Simulation summary

bare Pt(111), Si atom (in ClH2Si; bonded to 2 H and Cl, and to Pt of the surface) of the adsorbed product of the step SiH2Cl2 → SiH2Cl* + Cl*, coverage 0.94 per nm² | RPBE ΔSCF on r²SCAN+rVV10 geometries (remark: not checked against measurements; the program warned about the relaxation's electronic state; the product may have lower forms) | work-function-corrected Si 2p3/2 BE shift (adsorbate-free surface Φ added) relative to Si coordinated by 2 H and 2 Cl in gas-phase SiH2Cl2 -2.98 eV
clean Cu(100), Si atom (in Cl2HSi; bonded to H and 2 Cl, and to 4 Cu of the surface) of reacted SiHCl3 (split into Cl2HSi (on Cu) and Cl (on Cu)), coverage 0.99 per nm² | PBEsol ΔSCF on r²SCAN+rVV10 geometries (remark: not checked against measurements; other products may be lower) | E_B(Si 2p3/2) + φ(adsorbate-free surface) − E_B(Si 2p3/2 of gaseous SiHCl3, site bonded to H and 3 Cl) -3.70 eV
O-precovered Ru(0001) (0.25 ML, hcp sites, 2×2), Si atom (bonded to H and 2 N, and to 2 Ru of the surface) of intact adsorbed SiH2(NEt2)2, coverage 0.57 per nm² | PBEsol ΔSCF on r²SCAN+rVV10 geometries (remark: not checked against measurements; partly dissociated, with a bond stretched by over 18%; at best metastable, as a reacted form is lower; a bond of the surface opens) | core-level Si 2p3/2 binding-energy shift (relative to Si bonded to 2 H and 2 N in gaseous SiH2(NEt2)2, after adding the adsorbate-free surface's work function) -0.18 eV
bare GaN(10-10), Si atom (in C6H16NSi; bonded to 2 H and N, and to N of the surface) of reacted SiH3(NiPr2) (split into C6H16NSi (on Ga and N) and H (on Ga)), coverage 1.01 per nm² | PBEsol ΔSCF on r²SCAN+rVV10 geometries (remark: not checked against measurements; other products may be lower) | shift in Si 2p3/2 binding energy from that of Si bonded to 3 H and N in SiH3(NiPr2) vapor -0.14 eV
Ge(100)-(2×1) with the dangling bond of every dimer atom saturated by one H, Si atom (in Cl5Si2; bonded to 3 Cl and Si) of the adsorbed product of the step Ge-H* + Si2Cl6 → Ge-Si(SiCl3)Cl2* + HCl (SiCl3 = trichlorosilyl), coverage 0.78 per nm² | PBEsol ΔSCF on r²SCAN+rVV10 geometries (remark: not checked against measurements; the product may have lower forms) | ΔBE(Si 2p3/2) vs. Si bonded to 3 Cl and Si in Si2Cl6(g) -1.82 eV
p(2×2)-O/Ir(111) (0.25 ML, fcc hollow), Si atom (bonded to 2 Cl, and to O and Ir of the surface) of intact adsorbed SiCl2, coverage 0.98 per nm² | PBEsol ΔSCF on r²SCAN+rVV10 geometries (remark: not checked against measurements; a bond of the surface opens) | Si 2p3/2 BE shift from Si with 2 bonded Cl neighbors in SiCl2 vapor (WF of the adsorbate-free surface added) -2.82 eV
bare Co(0001), Si atom (in C3H9Si; bonded to 3 C, and to 3 Co of the surface) of the adsorbed product of the step SiHMe3 → SiMe3* + H*, coverage 1.19 per nm² | PBEsol ΔSCF on r²SCAN+rVV10 geometries (remark: not checked against measurements; the product may have lower forms) | core-level Si 2p3/2 binding-energy shift (relative to Si bonded to H and 3 C in gaseous SiHMe3, after adding the adsorbate-free surface's work function) -1.37 eV
clean Al(111), Si atom (in SiH2; bonded to 2 H, and to 2 Al of the surface) of the adsorbed product of the step SiH3* → SiH2* + H* (earlier: SiH4 dissociates at its bond to H), coverage 0.91 per nm² | r²SCAN ΔSCF on r²SCAN+rVV10 geometries (remark: not checked against measurements; the product may have lower forms) | Si 2p3/2 BE shift from Si with 4 bonded H neighbors in SiH4 vapor (WF of the adsorbate-free surface added) -4.23 eV | silicon 2p3/2 chemical shift (initial-state part, relative to silicon bonded to 4 H in SiH4 vapour, after adding the work function of the surface without adsorbates) -0.24 eV | final-state (FS) term of the Si 2p3/2 CLS (ref. Si bound to 4 H in SiH4 gas, adsorbate-free surface WF added) -3.99 eV
hydroxylated alpha-phase Al2O3 (0001) with 15.3 × 10¹⁴ bridging OH groups per cm², Si atom (in a molecule with no bond to the surface; bonded to O and 3 C) of intact adsorbed SiMe3(OEt), coverage 0.73 per nm² | PBEsol ΔSCF on r²SCAN+rVV10 geometries (remark: not checked against measurements) | core-level Si 2p3/2 binding-energy shift (relative to Si bonded to O and 3 C in gaseous SiMe3(OEt)) -0.56 eV
bare rutile TiO2(110), Si atom (in C3H9Si; bonded to 3 C, and to O of the surface) of reacted SiMe3Cl (split into C3H9Si (on O) and Cl (on Ti)), coverage 0.87 per nm² | PBEsol ΔSCF on r²SCAN+rVV10 geometries (remark: not checked against measurements; other products may be lower) | Si 2p3/2 XPS chemical shift vs. Si bonded to 3 C and one Cl in gas-phase TMCS -0.85 eV
clean W(110), Si atom (in SiH2; bonded to 2 H, and to 3 W of the surface) of reacted SiH3Cl (split into SiH3 (on W) and Cl (on W)), coverage 0.88 per nm² | RPBE ΔSCF on r²SCAN+rVV10 geometries (remark: not checked against measurements; other products may be lower) | ΔBE(Si 2p3/2) vs. Si bonded to 3 H and Cl in SiH3Cl(g) (adsorbate-free surface work function added) -3.46 eV
bare monoclinic ZrO2(-111), Si atom (bonded to H and 3 C) of intact adsorbed SiHMe3, coverage 0.75 per nm² | HSE06 ΔSCF on r²SCAN+rVV10 geometries (remark: not checked against measurements; at best metastable, as a reacted form is lower) | core-level Si 2p3/2 binding-energy shift (relative to Si bonded to H and 3 C in gaseous SiHMe3) -0.03 eV
adsorbate-free (100) surface of Si0.5Ge0.5 with p(2×2)-ordered tilted dimers, Si atom (in Cl5Si2; bonded to 2 Cl and Si, and to Ge of the surface) of reacted Si2Cl6 (split into Cl5Si2 (on Ge) and Cl (on Si)), coverage 0.82 per nm² | r²SCAN ΔSCF on r²SCAN+rVV10 geometries (remark: not checked against measurements; one random arrangement of the alloy; other products may be lower) | ΔBE(Si 2p3/2) vs. Si bonded to 3 Cl and Si in Si2Cl6(g) -2.51 eV | initial-state Si 2p3/2 CLS vs. Si with 3 Cl and one Si as nearest neighbors in Si2Cl6 vapor -0.50 eV | Si 2p3/2 final-state shift vs. Si with 3 Cl and one Si as nearest neighbors in Si2Cl6 vapor -2.01 eV
bare 4H-SiC(11-20), Si atom (bonded to 3 C and Cl) of intact adsorbed SiMe3Cl, coverage 0.93 per nm² | HSE06 ΔSCF on r²SCAN+rVV10 geometries (remark: not checked against measurements; at best metastable, as a reacted form is lower; less sure, as electrons probably drifted into a level that the hole pulls down) | Si 2p3/2 XPS chemical shift vs. Si bonded to 3 C and one Cl in gas-phase TMCS 0.28 eV
a-Si3N4 surface at coverages of 4.3 nm⁻² for NH2 and 4.3 nm⁻² for NH, Si atom (in a molecule with no bond to the surface; bonded to N and 3 C; one of 2 alike) of intact adsorbed SiMe3(NHSiMe3), coverage 0.86 per nm² | PBEsol ΔSCF on r²SCAN+rVV10 geometries (remark: not checked against measurements; one small patch, and a learned potential made the glass; the surface is metastable, as it has a lower form) | Si 2p3/2 CLS vs. Si bonded to N and 3 C in gas-phase SiMe3(NHSiMe3) -1.52 eV
α-cristobalite SiO2(101) surface with 4.9 single silanol groups per nm², Si atom (in C2H9N2Si; bonded to H and 2 N, and to O of the surface) of the adsorbed product of the step O-SiH(NMe2)2* + NH3 → O-SiH(NH2)(NMe2)* + HNMe2 (earlier: SiH(NMe2)3 binds at O-H and loses NMe2 as HNMe2), coverage 0.61 per nm² | PBEsol ΔSCF on r²SCAN+rVV10 geometries (remark: not checked against measurements; the product may have lower forms) | Si 2p3/2 core-level binding energy shift relative to Si bonded to H and 3 N in SiH(NMe2)3 vapor 1.38 eV
clean NiSi(010) slab (Miller indices referred to the Pnma cell with b shortest), Si atom (bonded to 2 Cl, and to 2 Si of the surface) of intact adsorbed SiCl2, coverage 0.89 per nm² | r²SCAN ΔSCF on r²SCAN+rVV10 geometries (remark: not checked against measurements; the thin slab distorts; the surface is metastable, as it has a lower form; at best metastable, as a reacted form is lower) | Si 2p3/2 BE shift from Si with 2 bonded Cl neighbors in SiCl2 vapor (WF of the adsorbate-free surface added) -3.78 eV | silicon 2p3/2 chemical shift (initial-state part, relative to silicon bonded to 2 Cl in SiCl2 vapour, after adding the work function of the surface without adsorbates) -0.24 eV | final-state (FS) term of the Si 2p3/2 CLS (ref. Si bound to 2 Cl in SiCl2 gas, adsorbate-free surface WF added) -3.54 eV
monoclinic HfO2(-111) hydroxylated to 2.3 bridged and 2.3 terminal OH groups/nm², Si atom (bonded to 2 Cl, and to O of the surface) of intact adsorbed SiCl2, coverage 0.76 per nm² | PBEsol ΔSCF on r²SCAN+rVV10 geometries (remark: not checked against measurements; at best metastable, as a reacted form is lower) | shift in Si 2p3/2 core ionisation energy relative to silicon attached to 2 Cl in SiCl2 gas -2.59 eV
Mo(110) with half a monolayer of O adsorbed at three-fold hollows in a (2×1) pattern, Si atom (bonded to 4 O) of intact adsorbed Si(OEt)4, coverage 0.89 per nm² | r²SCAN ΔSCF on r²SCAN+rVV10 geometries (remark: not checked against measurements; at best metastable, as a reacted form is lower) | core-level Si 2p3/2 binding-energy shift (relative to Si bonded to 4 O in gaseous Si(OEt)4, after adding the adsorbate-free surface's work function) 0.61 eV | initial-state part of the Si 2p3/2 shift (relative to Si bonded to 4 O in gaseous Si(OEt)4, after adding the adsorbate-free surface's work function) 2.18 eV | final-state (screening) part of the Si 2p3/2 shift (relative to Si bonded to 4 O in gaseous Si(OEt)4, after adding the adsorbate-free surface's work function) -1.57 eV
fluorinated wurtzite ZnO(10-10) slab, 11.9 F per nm², Si atom (in Cl3Si; bonded to 3 Cl, and to O of the surface) of reacted SiCl4 (split into Cl3Si (on O) and Cl (on Zn)), coverage 0.75 per nm² | HSE06 ΔSCF on r²SCAN+rVV10 geometries (remark: not checked against measurements; the surface is metastable, as it has a lower form; other products may be lower) | shift in Si 2p3/2 core ionisation energy relative to silicon attached to 4 Cl in SiCl4 gas -0.10 eV
bixbyite In2O3 exposing an adsorbate-free (111) plane, Si atom (in Cl3Si; bonded to 3 Cl, and to O of the surface) of reacted SiCl4 (split into Cl3Si (on O) and Cl (on In)), coverage 0.56 per nm² | HSE06 ΔSCF on r²SCAN+rVV10 geometries (remark: not checked against measurements; other products may be lower) | shift in Si 2p3/2 core ionisation energy relative to silicon attached to 4 Cl in SiCl4 gas -1.38 eV
clean Ti(0001), Si atom (in C3H7Si; bonded to 3 C, and to 4 Ti of the surface) of reacted SiMe3Cl (split into C3H7Si (on Ti), 2 × H (on Ti) and Cl (on Ti)), coverage 0.84 per nm² | r²SCAN ΔSCF on r²SCAN+rVV10 geometries (remark: not checked against measurements; other products may be lower) | Si 2p3/2 CLS (reference: Si bonded to 3 C and Cl in gaseous SiMe3Cl, adsorbate-free surface WF added) -2.37 eV | initial-state part of the Si 2p3/2 shift (relative to Si bonded to 3 C and Cl in gaseous SiMe3Cl, after adding the adsorbate-free surface's work function) 0.61 eV | final-state (screening) part of the Si 2p3/2 shift (relative to Si bonded to 3 C and Cl in gaseous SiMe3Cl, after adding the adsorbate-free surface's work function) -2.98 eV
(0001) surface of AlN with three fluorine atoms for every four outermost aluminum atoms, Si atom (bonded to 2 H and 2 Cl) of intact adsorbed SiH2Cl2, coverage 1.00 per nm² | PBEsol ΔSCF on r²SCAN+rVV10 geometries (remark: not checked against measurements; the slab has an unscreened polarization field; at best metastable, as a reacted form is lower; a bond of the surface opens) | Si 2p3/2 core-level shift (CLS) referenced to Si with 2 H and 2 Cl neighbors in the free SiH2Cl2 molecule 0.04 eV
bare, distorted (100) surface of cubic TaN, Si atom (in I2Si; bonded to 2 I, and to Ta of the surface) of reacted SiI4 (split into I2Si (on Ta) and 2 × I (on Ta)), coverage 0.65 per nm² | r²SCAN ΔSCF on r²SCAN+rVV10 geometries (remark: not checked against measurements; the thin slab distorts; the surface is metastable, as it has a lower form; the slab is probably too thin, so it may be 0.4 eV off; other products may be lower) | Si 2p3/2 BE shift from Si with 4 bonded I neighbors in SiI4 vapor (WF of the adsorbate-free surface added) -5.89 eV | silicon 2p3/2 chemical shift (initial-state part, relative to silicon bonded to 4 I in SiI4 vapour, after adding the work function of the surface without adsorbates) -3.67 eV | final-state (FS) term of the Si 2p3/2 CLS (ref. Si bound to 4 I in SiI4 gas, adsorbate-free surface WF added) -2.22 eV
SnO2(110) (rutile), hydroxylated, with 4.7 terminal OH/nm² and 4.7 bridging OH/nm², Si atom (in Cl5Si2; bonded to 2 Cl and Si, and to O of the surface) of the adsorbed product of the step O-H* + Si2Cl6 → O-Si(SiCl3)Cl2* + HCl (SiCl3 = trichlorosilyl), coverage 0.78 per nm² | PBEsol ΔSCF on r²SCAN+rVV10 geometries (remark: not checked against measurements; the product may have lower forms) | ΔBE(Si 2p3/2) vs. Si bonded to 3 Cl and Si in Si2Cl6(g) -1.83 eV